{"formula": "CaGe", "sg": "Cmcm", "case": "(010) surface", "xc": "PBEsol", "surface energy [J/m^2]": 0.53}
{"formula": "YCrB4", "sg": "Pbam", "xc": "r2SCAN+rVV10", "elongation of the Wulff shape": 1.028, "Wulff shape flatness": 1.02, "relative area of the most exposed facet family in the Wulff construction [%]": 30, "weighted surface energy of the Wulff shape [J/m^2]": 2.97, "energy of formation for a particle 5 nanometres in size [eV atom⁻¹]": -0.488, "equilibrium morphology sphericity": 0.95}